When LaGa2Al intermetallic [C2/m] is calculated with r2SCAN, the shear modulus is 56.1 GPa, the modulus of elasticity is 135 GPa, the Poisson's coefficient ν is 0.20, the ρ is 5.83 g/cm3, the bulk modulus is 75.7 GPa and the universal anisotropic index is 0.34.
We ran r2SCAN on hafnium manganese silicide (HfMnSi) [P-62m] and found that its shear modulus is 96.2 GPa, its modulus of elasticity is 235 GPa, its Poisson's coefficient ν is 0.22, its ρ is 9.21 g/cm3, its bulk modulus is 141 GPa and its universal anisotropic index is 0.38.